Calculated properties

AgSCO3F3 (R-3), 2D sheet, 1-layer slab by PBEsol+D3(BJ) => CBM depth below vacuum 3.5 eV
TiHfSe4(110) surface (Imma), 5.2 Å thick film by HISS => CBM depth below vacuum 4.5 eV
Sn2TeS6 (P-31m), sheet, 1 layer by rVV10 => CBM depth below vacuum 5.3 eV
CuCsSe(100) surface (Cmcm), 10.9 Å thick film by DFT (PBEsol) => CBM depth below vacuum 1.4 eV
CdPb2S3(100) surface (Imm2), 8.4 Å thick film by HISS => CBM depth below vacuum 3.3 eV
AgScCs2F6(110) surface (Fm-3m), 12.6 Å thick film by hybrid DFT (HSE06) => CBM depth below vacuum 2.7 eV
GaIn2AsSb2(100) surface (I-4m2), 11.0 Å thick film by mBEEF => CBM depth below vacuum 4.3 eV
rutile HfO2 (P42/mnm), (001) surface, 6.4 Å film by HSE06@PBE => CBM depth below vacuum 1.9 eV [experimental value: HfO2 (phase not stated): electron affinity = 2.7 eV]